LiFePb2O6, thin (010)-oriented layer, ~8 Å thick, indexed on the ordered crystal's axes, outermost Pb replaced by Zr by DFT-PBEsol => largest spin moment on one atom 2.608 μB